Calculations on WRuIrRh in Pmmm with SevenNet-0 (machine-learned potential) yield an enthalpy of formation of -0.27 eV atom⁻¹.

With DFT-r2SCAN, we obtain for Sn3InLu2O6 in C2/m, no. 12 an enthalpy of formation of -2.18 eV atom⁻¹.